Task: estimate the r2SCAN+rVV10 result for the ligand transfer F* + SiHCl(CH3)2 → Cl* + SiHF(CH3)2, which hands Cl to a top Hf atom (originally bonded to 5 F and 1 O) on F-covered amorphous HfO2 (6.7 F atoms/nm²) (simulation cell with a 1.19 nm² cross-section parallel to the surface) (remark: not checked against measurements; one patch of a glass that a learned potential made; the surface is metastable, as it has a lower form).
Answer: binding energy of the reactant on the surface before reaction (negative if bound) -1.02 eV, E_rxn, isolated reactants to isolated products -0.15 eV, final-state energy before desorption, relative to the separated reactants -0.75 eV and reaction energy of the product desorption step 0.61 eV

Q: What does r2SCAN+rVV10 give for the etch step (*Ge)2(*GeCl)GeCl + Br2(g) → (*Ge)2GeBrCl + *GeBrCl (Br2 breaking the Ge-Ge dimer bond) on (2×1)-reconstructed Ge(100) surface with each dimer atom capped by a single Cl (computational cell spanning 1.28 nm² in the surface plane) (remark: not checked against measurements)?
A: The initial-state adsorption energy Ead (negative for binding) is -0.21 eV and the ΔE (separated reactants → product) is -1.01 eV.

Q: What does HSE06-D3(BJ)//r2SCAN+rVV10 give for the reaction N2H4(g) → N2H3* + H* (dissociative adsorption; N2H3 goes to the Ga atom and H to the N atom) at two bonded surface atoms (bare Ga and bare N) on pristine (11-20) facet of GaN (calculated in a cell of 1.14 square nanometers) (remark: not checked against measurements)?
A: The reactant Ead (negative for exothermic adsorption) is -2.04 eV and the product energy relative to the isolated reactants is -2.01 eV.

Task: estimate the r2SCAN+rVV10 result for the etch step (*Si)2(*SiCl)SiCl + HCl(g) → (*Si)(*SiCl)SiCl2 + *SiH (HCl breaking the Si-Si back bond; biaxially strained by -2%) on Si(100)-(2×1), with one Cl on each dimer atom (1.14 nm² cell) (remark: not checked against measurements).
Answer: initial-state adsorption energy Ead (negative for binding) -0.17 eV and ΔE (separated reactants → product) 0.27 eV

Q: What does rev-vdW-DF2//r2SCAN+rVV10 give for the reaction Pt(MeCp)Me3 → Pt(MeCp)Me2* + Me* (dissociative adsorption) on Ru(0001) with O adatoms occupying one in four hcp hollows in a (2×2) array (cell cross-section 1.01 nm² parallel to the surface) (remark: not checked against measurements)?
A: The pre-reaction adsorption energy, negative when bound is -1.01 eV, the reaction energy ΔE, separated reactants → product is -0.87 eV and the ΔE_rxn from the separated reactants to the product, at the most favourable site found is -1.67 eV.

Q: What does ωB97M-V//r2SCAN+rVV10 with a CCSD(T) cluster correction give for the reaction O-H* + SiMe3(OMe) → O-SiMe2(OMe)* + CH4 (first ligand exchange) on hydroxylated (101) surface of α-cristobalite SiO2, 4.9 OH nm⁻², all single silanols (cell cross-section 1.63 nm² parallel to the surface) (remark: not checked against measurements)?
A: The pre-reaction adsorption energy, negative when bound is -0.81 eV, the energy of reaction between isolated reactants and isolated products is -1.91 eV, the product-complex energy relative to the separated reactants (products adsorbed, not yet desorbed) is -2.11 eV and the E_des (product) is 0.19 eV.

Task: estimate the r2SCAN+rVV10 result for the etch step *NH + HBr(g) → Br (on 1 Zr) + *NH-H (HBr splitting its H-Br bond; once the site has reacted with 1 HBr) on adsorbate-free ZrN(100) (simulation cell with a 1.36 nm² cross-section parallel to the surface) (remark: not checked against measurements).
Answer: binding energy of the reactant on the surface before reaction (negative if bound) -0.83 eV and ΔE_rxn (separated reactants → product) -2.38 eV

Task: estimate the RPBE//r2SCAN+rVV10 result for the ligand transfer F* + SiCl2(CH3)2 → Cl* + SiFCl(CH3)2, which hands Cl to a top Zr atom (originally bonded to 5 F and 3 O) on fluorinated monoclinic ZrO2(-111) surface at a F coverage of 18.0 nm⁻² (simulation cell with a 1.33 nm² cross-section parallel to the surface) (remark: not checked against measurements; the starting site has a lower form; the surface is metastable, as it has a lower form).
Answer: binding energy of the reactant on the surface before reaction (negative if bound) 0.30 eV, final-state energy before desorption, relative to the separated reactants 1.00 eV and energy of the separated products relative to the separated reactants, in the most stable surface configuration found 0.14 eV

Task: estimate the HSE06-D3(BJ)//r2SCAN+rVV10 with a ωB97M-V cluster correction result for the reaction N-SiH3* + NH2 → N-SiH2* + NH3 (hydrogen abstraction by a radical; following N-H* + SiH3(NiPr2) → N-SiH3* + HNiPr2; the grafted Si is bonded to one NH of the surface) on β-Si3N4(0001) with 6.0 NH2 and 6.0 NH per nm² (1.50 nm² cell) (remark: not checked against measurements; no other adsorption site was searched).
Answer: reactant Ead (negative for exothermic adsorption) -0.10 eV

Q: What does RPBE//r2SCAN+rVV10 give for the etch step *Ti + *OH + HBr(g) → *Ti-Br + H2O(g) (HBr turning OH into H2O) on hydroxylated anatase TiO2(001), with 4.7 terminal OH per nm² (1.28 nm² cell) (remark: not checked against measurements)?
A: The binding energy of the reactant on the surface before reaction (negative if bound) is -0.11 eV, the E_rxn, isolated reactants to isolated products is 1.44 eV and the final-state energy before desorption, relative to the separated reactants is 0.17 eV.

Task: estimate the ωB97M-V//r2SCAN+rVV10 result for the ligand transfer F* + Hhfac → hfac* + HF, which hands hfac to a top Al atom (originally bonded to 2 O and 2 F) on F-covered amorphous Al2O3 (7.2 F atoms/nm²) (simulation cell with a 1.11 nm² cross-section parallel to the surface) (remark: not checked against measurements; one patch of a glass that a learned potential made; the surface is metastable, as it has a lower form).
Answer: binding energy of the reactant on the surface before reaction (negative if bound) -1.39 eV, E_rxn, isolated reactants to isolated products -0.38 eV, final-state energy before desorption, relative to the separated reactants -0.63 eV, reaction energy of the product desorption step 0.25 eV and energy of the separated products relative to the separated reactants, in the most stable surface configuration found -0.66 eV

Q: What does rev-vdW-DF2//r2SCAN+rVV10 give for the reaction SiMe3(NMe2) → SiMe3* + NMe2* (dissociative adsorption) on clean (111) surface of Cu2O (cell cross-section 1.24 nm² parallel to the surface) (remark: not checked against measurements; the reference surface relaxed to a lower form)?
A: The pre-reaction adsorption energy, negative when bound is -1.41 eV, the reaction energy ΔE, separated reactants → product is -0.94 eV and the ΔE_rxn from the separated reactants to the product, at the most favourable site found is -1.18 eV.

Task: estimate the RPBE//r2SCAN+rVV10 result for the reaction Si2H6(g) → Si2H5* + H* (dissociative adsorption; Si2H5 goes to the C atom and H to the Si atom) at the two atoms of one dimer (bare Si and bare C) on clean Si(001)-(2×1) (cell cross-section 2.36 nm² parallel to the surface) (remark: not checked against measurements).
Answer: pre-reaction adsorption energy, negative when bound 0.21 eV and reaction energy ΔE, separated reactants → product -1.41 eV

Q: What does rev-vdW-DF2//r2SCAN+rVV10 give for the etch step HCl(g) → Cl (on 3 Ag) + H (on 3 Ag) (HCl breaking its H-Cl bond) on bare Ag(111) (1.15 nm² cell) (remark: not checked against measurements)?
A: The binding energy of the reactant on the surface before reaction (negative if bound) is -0.17 eV and the ΔE_rxn (separated reactants → product) is -0.58 eV.

Task: estimate the rev-vdW-DF2//r2SCAN+rVV10 result for the reaction GeH4(g) + Cl* → H* + GeH3Cl(g) (exchange with a surface group; the two bonds swap partners) at a surface Ge atom next to Ge on chlorine-passivated silicon (001) surface with 2×1 periodicity (cell cross-section 2.36 nm² parallel to the surface) (remark: not checked against measurements).
Answer: pre-reaction adsorption energy, negative when bound -0.13 eV, energy of reaction between isolated reactants and isolated products 0.03 eV, product-complex energy relative to the separated reactants (products adsorbed, not yet desorbed) 0.10 eV and E_des (product) -0.07 eV

Q: What does rev-vdW-DF2//r2SCAN+rVV10 give for the reaction Si2H6(g) → SiH3* + SiH3* (dissociative adsorption) at the two atoms of one dimer (bare Si and bare Si) on hydrogen-covered Si(001)-(2×1) surface, apart from the reaction site, with one arsenic atom directly underneath that site (cell cross-section 2.36 nm² parallel to the surface) (remark: not checked against measurements)?
A: The pre-reaction adsorption energy, negative when bound is -0.44 eV and the reaction energy ΔE, separated reactants → product is -1.69 eV.